First-principles data

r²SCAN+rVV10 predicts that the band of the bend of OH bonded to two Al (the 3rd highest in wavenumber of 4 such; 2 modes per cell) at the reacting site before the step O-H* + O-MoF5* → (O)2MoF4* + HF (earlier: MoF6 binds at O-H and loses F as HF) on hydroxylated α-Al2O3(0001) surface with 15.3 bridging OH groups per nm² (supercell cross-section 1.4 nm²) (remark: not checked against measurements; less sure, as it couples to atoms that were held) has an integrated IR absorption intensity per cell, polarised along the surface normal of 21 km/mol.